First-principles data

compound	space group	system	functional	remark	result
BaPtP2	P2/m	Cu substituting for Pt, 1 in 8	DFT-r2SCAN	-	density of states N(E) averaged over approximately EF ± 0.4 eV 0.153 states/eV per atom
tantalum pentoxide	Cmmm	sodium at the tantalum position, 1-in-8 replacement	SCAN+rVV10	doubtful	net spin magnetic moment per cell 4 μB
CdSbO3	R3	neutral Sb vacancy (site 1 of 2), 30-atom cell	DFT-r2SCAN	-	theoretical maximum gap around the Fermi energy 0.325 eV; theoretical highest occupied to lowest unoccupied eigenvalue gap 0.000 eV
Sb2ScAlO6	R3m	-	SevenNet-l3i5+D3(BJ) (machine-learned potential)	-	Voigt–Reuss–Hill shear modulus 39.30 GPa; Young's modulus (Voigt–Reuss–Hill average) 103.4 GPa; elastic modulus C11 198.0 GPa; elastic modulus C12 98.39 GPa; elastic modulus C13 34.00 GPa; elastic modulus C33 144.7 GPa
AgSi₂As₃	Cc	-	DFT-r2SCAN	-	mean atomic volume 22.2 Å3/atom
NiRbCsCl₅	Imm2	-	DFT-HSE06	-	maximum atom-resolved spin moment 0.828 μB
GaZnMn₂	Fm3̄m	(110) face, 8.3 Å thin film	DFT-PBEsol	doubtful: this method may have relaxed the cell to another structure than the given one	surface formation energy 1.68 J m⁻²
AlPd₆Mo	P4/mmm	tin at the aluminum position, 1-in-4 replacement	DFT-PBEsol	-	cell parameter a 3.869 Å; lattice constant c 7.808 Å; ⟨dNN⟩ (dopant site, 12-fold coordination) 2.797 Å; ΔV_atom/V_atom 1.291 %
IrZrSi	Pnma	(100) face, 13.0 Å thin film	DFT-r2SCAN	-	E_vac − EF 4.84 eV
Ga₄In₂P₃As₃	P1	neutral antisite arsenic on the indium sublattice (next to 4 As), 24-atom supercell, referenced to the pure elements	DFT-r2SCAN	-	defect formation energy 1.90 eV
Mn₅Nb₄Zr	P4/mmm	(101) face, 11.9 Å thin film	DFT-r2SCAN	doubtful: it includes the strain energy of another functional's geometry	surface formation energy 2.20 J m⁻²
Al₂Ga₂P₃As	P3m1	(112̄0) face, 3.9 Å thin film	HISS+SOC	-	theoretical band gap 3.03 eV
Pt₁₄CrMo	P4/mmm	neutral antisite chromium on the platinum sublattice (site 3 of 5), 32-atom supercell, referenced to the pure elements	r2SCAN+rVV10	-	defect formation energy -0.79 eV
AuTi₃C	Pm3̄m	silicon at the carbon position, 1-in-8 replacement	DFT-HSE06	-	substitution energy E_sub 5.01 eV
CsCl-type CoSc	-	(110) face, 6.5 Å thin film	DFT (LDA)	-	maximum atom-resolved spin moment 0.000 μB
barium pyrovanadate	C2/m	(110) face, 18.5 Å thin film	PET-OMAD-S (machine-learned potential)	doubtful: the cells may differ in a second way, such as a distortion that only some of them made, so their differences needn't come from the stated change	surface formation energy 0.40 J m⁻²